DFT results

Crystal, Space group, Functional, Result
CuP₂Se₆, C2/c, r²SCAN+rVV10, electric field gradient (EFG) Vzz at copper nuclei 2.74 ×10²¹ V/m²; asymmetry parameter of the electric field gradient at Cu 0.85; size of the Cu NMR quadrupolar coupling CQ 14.6 MHz; highest ν_NQR(Cu) 8.10 MHz; electric field gradient (EFG) Vzz at phosphorus nuclei -2.52 ×10²¹ V/m²; asymmetry parameter of the electric field gradient at P 0.71
K2Ho2PaS6, C2/m, r²SCAN+rVV10, average volume per atom 27.8 Å³ per atom
LiHgPdF6, P42nm, r²SCAN, dNN(Pd–F) 1.93 Å; dNN(Li–F) 2.00 Å; dNN(Hg–F) 2.18 Å
SnAs₂Se₄, R3̄m, r²SCAN+rVV10, dNN(As–Se) 2.64 Å; dNN(Sn–Se) 2.92 Å
CaAgSe₂O₈, C2/m, r²SCAN, energy offset ΔE to the next same-spin valence band 0.05 eV
V6GaSb, Amm2, r²SCAN, average volume per atom 14.3 Å³ per atom
Ba-Pd-Bi compound BaPd₂Bi₂, P4/nmm, r²SCAN+rVV10, average Bader charge of Ba 1.29 e; average Bader charge of Pd -0.62 e; average Bader charge of Bi -0.03 e
calcium neptunium plutonium phosphide (Ca₂NpPuP₄), P2/m, r²SCAN, magnitude of ms(Np) with SOC 2.84 Bohr magnetons; magnitude of ms(Pu) with SOC 4.02 Bohr magnetons; magnitude of ms(P) with SOC 0.12 Bohr magnetons
Ba-Mg-In compound Ba₂Mg₉In₃, C2/c, r²SCAN, formation energy from the elements -0.25 eV atom⁻¹
Sc-Nb-Mn compound ScNb₂Mn₉, C2/m, r²SCAN, PDOS(EF) of scandium 3d orbitals per eV per atom of Sc 0.64; PDOS(EF) of niobium 4d orbitals per eV per atom of Nb 0.79; PDOS(EF) of manganese 3d orbitals per eV per atom of Mn 0.46
copper manganese tin telluride (CuMnSn₂Te₅), Cmc2₁, r²SCAN+rVV10, Fermi-level density of states g(EF) in the presence of SOC 0.49 per eV per atom
CuSb₆O₁₆S₂, P1̄, HSE06, computed Eg 2.91 eV
Ni-In-Sn compound Ni₂InSn, Pmmn, r²SCAN, maximum ρλ over the transport axes 14.4 ×10⁻¹⁶ Ω m²
sodium copper platinum oxide (NaCuPtO₄), Imma, HSE06, computed smallest direct gap 2.07 eV; computed Eg^SOC 2.01 eV
Pt-Ga compound Pt₂Ga, P6₃/mmc, r²SCAN, D(EF) 0.23 per eV per atom
Cs2Ag2MnCl6, C2/m, r²SCAN+U+rVV10, convex hull distance ΔE_hull 57 meV per atom; theoretical density 3.98 g/cm3